Calculated properties

Sr_K in β-KP2SbSe6 (substitution level 1/4) was studied in r²SCAN, where its total spin moment ms of the cell equals 1 Bohr magnetons and its highest spin moment of any atom equals 0.321 Bohr magnetons.
Within N12, In substituting for Mn in MnFe2Al (I4/mmm) (1 in 8) (remark: doubtful: the moment doesn't fit the electron count, so bands are partly filled on this k-mesh) is found to have a total spin moment ms of the cell of 1.52 Bohr magnetons and a highest spin moment of any atom of 2.063 Bohr magnetons.
Within r2SCAN+rVV10, v_Cr^0 in La2ZnCrO6 (R-3) (supercell of 40 atoms) is found to have a total spin moment ms of the cell of 2 Bohr magnetons and a highest spin moment of any atom of 0.830 Bohr magnetons.
V_Ti^0 in MnTiF6 (R-3) (supercell of 32 atoms) was studied in r2SCAN+rVV10, where its total spin moment ms of the cell equals 16 Bohr magnetons and its highest spin moment of any atom equals 4.064 Bohr magnetons.
Pb_Ag in Cs2AgBiCl6 double perovskite (substitution level 1/4) was studied in r²SCAN (remark: doubtful), where its total spin moment ms of the cell equals 0.249 Bohr magnetons and its highest spin moment of any atom equals 0.043 Bohr magnetons.
Re_Zr in BaZrO3 (I4/mcm) (substitution level 1/6) was studied in PBEsol (remark: doubtful: the moment doesn't fit the electron count, so bands are partly filled on this k-mesh), where its total spin moment ms of the cell equals 2.875 Bohr magnetons and its highest spin moment of any atom equals 1.411 Bohr magnetons.
Within rMS-RPBEl, Rh_Co in Heusler FeCo2Ge (substitution level 1/16) is found to have a total spin moment ms of the cell of 47.52 Bohr magnetons and a highest spin moment of any atom of 3.071 Bohr magnetons.
Within BEEF-vdW, Ir substituting for Rh in RhCo2Ni3Al6 (P4mm) (1 in 4) (remark: doubtful) is found to have a total spin moment ms of the cell of 1.958 Bohr magnetons.
Within PBEsol, Sc substituting for Ti in Hf2TiSiC4 (P3m1) (1 in 4) (remark: doubtful) is found to have a total spin moment ms of the cell of 0.169 Bohr magnetons and a highest spin moment of any atom of 0.011 Bohr magnetons.
As_S in Be2SSe (P-4m2) (doped with 25% arsenic) was studied in r2SCAN+D3(BJ) (remark: doubtful), where its total spin moment ms of the cell equals 0.376 Bohr magnetons and its highest spin moment of any atom equals 0.102 Bohr magnetons.
Cd substituting for Tl in CsHgTlCl6 (P312) (1 in 6) was studied in r2SCAN+rVV10, where its total spin moment ms of the cell equals 1 Bohr magnetons and its highest spin moment of any atom equals 0.080 Bohr magnetons.
Within HSEsol, Nb substituting for Si in alpha-cristobalite SiO2 (P41212) (25% Nb) is found to have a total spin moment ms of the cell of 1 Bohr magnetons and a highest spin moment of any atom of 0.673 Bohr magnetons.
Within PBEsol+SOC, Zn_Ti in ramsdellite TiO2 (Pnma) (substitution level 1/8) is found to have a total spin moment ms of the cell of 1.998 Bohr magnetons, a highest spin moment of any atom of 0.499 Bohr magnetons and a maximum absolute local orbital moment of 0.005 Bohr magnetons.
Within r2SCAN+D3(BJ), V substituting for Ti in Sr2TiO3F2 (P4/nmm) (12.5% V) is found to have a total spin moment ms of the cell of 1 Bohr magnetons and a highest spin moment of any atom of 0.737 Bohr magnetons.
Ge_O (next to 4 Ca) in pyrochlore Ca2Ta2O7 (substitution level 1/28) was studied in r2SCAN+rVV10, where its total spin moment ms of the cell equals 2 Bohr magnetons and its highest spin moment of any atom equals 0.816 Bohr magnetons.
Within r²SCAN, F_O (site 3 of 3) in Y3PO3 (P-1) (substitution level 1/12) is found to have a total spin moment ms of the cell of 1 Bohr magnetons and a highest spin moment of any atom of 0.120 Bohr magnetons.
Fe_Ge in post-perovskite MgGeO3 (doped with 25% iron) was studied in MS1, where its total spin moment ms of the cell equals 2 Bohr magnetons and its highest spin moment of any atom equals 1.703 Bohr magnetons.
As_O (site 3 of 3) in InMoO4F (C2/m) (substitution level 1/16) was studied in rMS-RPBEl, where its total spin moment ms of the cell equals 1 Bohr magnetons and its highest spin moment of any atom equals 0.357 Bohr magnetons.
In_Ge in Na2Ga2GeSe6 (Fdd2) (substitution level 1/4) was studied in r2SCAN+rVV10 (remark: doubtful: the moment doesn't fit the electron count, so bands are partly filled on this k-mesh), where its total spin moment ms of the cell equals 0.595 Bohr magnetons and its highest spin moment of any atom equals 0.081 Bohr magnetons.
Within r²SCAN, v_Mn^0 in Ca3MnNiO6 (R-3c) (supercell of 44 atoms) (remark: not the ground state) is found to have a total spin moment ms of the cell of 21 Bohr magnetons and a highest spin moment of any atom of 2.574 Bohr magnetons.
Cl_S (next to 3 Cr and 1 In) in A-site-ordered spinel CuInCr4S8 (substitution level 1/16) was studied in r²SCAN (remark: doubtful: the moment doesn't fit the electron count, so bands are partly filled on this k-mesh), where its total spin moment ms of the cell equals 24.48 Bohr magnetons and its highest spin moment of any atom equals 3.065 Bohr magnetons.
V_K^0 (site 1 of 2) in KFeSSe (P2) (supercell of 48 atoms) was studied in SCAN+rVV10 (remark: doubtful), where its total spin moment ms of the cell equals 0.085 Bohr magnetons and its highest spin moment of any atom equals 3.342 Bohr magnetons.
P_Se in K2SnSeTe (P-1) (substitution level 1/6) was studied in r2SCAN+D3(BJ) (remark: doubtful: the moment doesn't fit the electron count, so bands are partly filled on this k-mesh), where its total spin moment ms of the cell equals 0.739 Bohr magnetons and its highest spin moment of any atom equals 0.066 Bohr magnetons.
Pb_Sc in CsScS2 (R-3m) (substitution level 1/7) was studied in rev-vdW-DF2 (remark: doubtful: the moment doesn't fit the electron count, so bands are partly filled on this k-mesh), where its total spin moment ms of the cell equals 0.570 Bohr magnetons and its highest spin moment of any atom equals 0.081 Bohr magnetons.
Within PBEsol, As_Se (next to 1 Cd and 3 Zn) in Cd3Zn2S2Se3 (Cm) (substitution level 1/9) (remark: doubtful: the moment doesn't fit the electron count, so bands are partly filled on this k-mesh) is found to have a total spin moment ms of the cell of 0.545 Bohr magnetons and a highest spin moment of any atom of 0.090 Bohr magnetons.
I_S in Ag4TeO4S (P2_13) (substitution level 1/4) was studied in PBEsol (remark: doubtful), where its total spin moment ms of the cell equals 0.400 Bohr magnetons and its highest spin moment of any atom equals 0.055 Bohr magnetons.
Within AM05, La substituting for Ba in BaCoSO (P21/m) (1 in 8) (remark: doubtful: the moment doesn't fit the electron count, so bands are partly filled on this k-mesh) is found to have a total spin moment ms of the cell of 0.671 Bohr magnetons and a highest spin moment of any atom of 1.979 Bohr magnetons.
Within rev-vdW-DF2, Ta_Mo in H2MoO3Cl2 (Pmn2_1) (substitution level 1/4) is found to have a total spin moment ms of the cell of 1 Bohr magnetons and a highest spin moment of any atom of 0.515 Bohr magnetons.
Within AM05, a neutral Sc vacancy (site 2 of 2) in YSc3Al2N6 (P2/m) (24-atom cell) (remark: doubtful) is found to have a total spin moment ms of the cell of 0.016 Bohr magnetons and a highest spin moment of any atom of 0.001 Bohr magnetons.
Within PBEsol, v_Rh^0 in AgRhGeS4 (Imma) (supercell of 28 atoms) (remark: doubtful) is found to have a total spin moment ms of the cell of 0.318 Bohr magnetons and a highest spin moment of any atom of 0.045 Bohr magnetons.
Hf_Ni in fcc Ni (substitution level 1/27) was studied in r²SCAN (remark: doubtful), where its total spin moment ms of the cell equals 16.82 Bohr magnetons.
In_Mo (next to 1 S, 2 Se and 3 Te) in Mo3S2SeTe3 (Cm) (substitution level 1/15) was studied in AK13, where its total spin moment ms of the cell equals 2.998 Bohr magnetons and its highest spin moment of any atom equals 0.612 Bohr magnetons.